DFT results

Calculations on LaRhZn11 (space group P-1, No. 2) with HSEsol yield a density of electronic states g(E) within roughly 0.4 eV on either side of the Fermi level of 0.295 states/eV per atom. Calculations on MnFe6CoB4 (space group Cmm2) with HSE12 yield a density of electronic states g(E) within roughly 0.4 eV on either side of the Fermi level of 0.235 states/eV per atom, a degree of spin polarisation around E_F of -5.48 % and a largest single-site spin moment (m_max) of 3.356 μB. Calculations on a neutral gallium monovacancy (site 3 of 5) in Ca2Ga7Ge (space group P-4m2, No. 115) (30-atom cell) with LDA yield a density of electronic states g(E) within roughly 0.4 eV on either side of the Fermi level of 0.314 states/eV per atom. Calculations on a neutral native iridium interstitial in Sr2IrPt3Al4 (space group P-4m2, No. 115) (30-atom cell) with MS0 (remark: doubtful: a label or description may not fit the structure that was computed) yield a density of electronic states g(E) within roughly 0.4 eV on either side of the Fermi level of 0.418 states/eV per atom. With rev-vdW-DF2, we obtain for a neutral selenium monovacancy (site 2 of 8) in TaNbW2Se8 (space group P3m1, No. 156) (36-atom cell) a density of electronic states g(E) within roughly 0.4 eV on either side of the Fermi level of 0.408 states/eV per atom. With optB88-vdW, we obtain for Zr substituting for Ti in Ti2WAl (space group Fm-3m) (1 in 16) a density of electronic states g(E) within roughly 0.4 eV on either side of the Fermi level of 0.693 states/eV per atom. Calculations on molybdenum on the hafnium site (13-fold site) in Hf6CoGa2 (space group P-62m, No. 189) (5.56% Mo) with optB88-vdW yield a density of electronic states g(E) within roughly 0.4 eV on either side of the Fermi level of 0.930 states/eV per atom. With PBEsol, we obtain for gallium on the indium site (site 1 of 2) in InBP2 (space group P3m1, No. 156) (1 in 8) a density of electronic states g(E) within roughly 0.4 eV on either side of the Fermi level of 0.155 states/eV per atom. Calculations on tungsten on the tantalum site in TaNbCAs (space group P63mc, No. 186) (1 in 8) with HSE12 yield a density of electronic states g(E) within roughly 0.4 eV on either side of the Fermi level of 0.257 states/eV per atom. Calculations on a neutral platinum monovacancy (site 2 of 3) in Ba2Pt4NiGe3 (space group P-4m2, No. 115) (30-atom cell) with optB88-vdW yield a density of electronic states g(E) within roughly 0.4 eV on either side of the Fermi level of 0.753 states/eV per atom. Calculations on IrPt11Ag4 (space group Ama2, No. 40) (far pair) with r²SCAN yield a density of electronic states g(E) within roughly 0.4 eV on either side of the Fermi level of 0.803 states/eV per atom and an energy change ΔE on forming the pair from isolated defects of -0.002 eV. Calculations on a neutral oxygen monovacancy in SrB2NbO6 (space group R-3, No. 148) (30-atom cell) with r²SCAN yield a density of electronic states g(E) within roughly 0.4 eV on either side of the Fermi level of 0.363 states/eV per atom. With rev-vdW-DF2, we obtain for Cu substituting for Ni in Mo4Ni3 (space group P6/mmm) (8.33% Cu) a density of electronic states g(E) within roughly 0.4 eV on either side of the Fermi level of 1.122 states/eV per atom. Calculations on La5CoSn (space group P4/mmm, No. 123) with PBEsol yield a density of electronic states g(E) within roughly 0.4 eV on either side of the Fermi level of 1.188 states/eV per atom. Calculations on SrTaNiAs2 (space group F222, No. 22) with r2SCAN+rVV10 yield a density of electronic states g(E) within roughly 0.4 eV on either side of the Fermi level of 0.649 states/eV per atom. Calculations on IrGe4 (space group P3121, No. 152) with BLYP yield a density of electronic states g(E) within roughly 0.4 eV on either side of the Fermi level of 0.243 states/eV per atom. Calculations on Sc substituting for Fe in cubic perovskite SrFeO3 (space group Pm-3m) (1 in 7) with PBEsol yield a density of electronic states g(E) within roughly 0.4 eV on either side of the Fermi level of 0.238 states/eV per atom, a degree of spin polarisation around E_F of -32.83 %, a M_tot per cell of 19.48 μB and a largest single-site spin moment (m_max) of 2.510 μB. With HSE06, we obtain for La3Sn4Bi (space group I4/mcm, No. 140) a density of electronic states g(E) within roughly 0.4 eV on either side of the Fermi level of 0.461 states/eV per atom. Calculations on Sr3Au3Al2 (space group P21/m) with MS-PBEl yield a density of electronic states g(E) within roughly 0.4 eV on either side of the Fermi level of 0.576 states/eV per atom. With HSE06, we obtain for a neutral gold-on-aluminum antisite in MnAu2Al (space group P63/mmc, No. 194) (32-atom cell) a density of electronic states g(E) within roughly 0.4 eV on either side of the Fermi level of 0.223 states/eV per atom, a degree of spin polarisation around E_F of 2.93 % and a largest single-site spin moment (m_max) of 4.571 μB. Calculations on tin on the gallium site (4-fold site) in La2Au4AgGa3 (space group C222, No. 21) (1 in 9) with r²SCAN yield a density of electronic states g(E) within roughly 0.4 eV on either side of the Fermi level of 0.528 states/eV per atom. Calculations on a neutral S vacancy (site 8 of 10) in Hf2Zr2NbS10 (space group P3m1) (45-atom cell) with HSE06+D3(BJ) yield a density of electronic states g(E) within roughly 0.4 eV on either side of the Fermi level of 0.299 states/eV per atom. Calculations on Sr substituting for Ba in Ba3Nb4O12 (space group Im-3m) (1 in 6) with BLYP (remark: doubtful) yield a density of electronic states g(E) within roughly 0.4 eV on either side of the Fermi level of 0.176 states/eV per atom. Calculations on a neutral yttrium-on-gallium antisite in Y2Ir3Ga (space group R-3m, No. 166) (48-atom cell) with optB88-vdW yield a density of electronic states g(E) within roughly 0.4 eV on either side of the Fermi level of 0.596 states/eV per atom.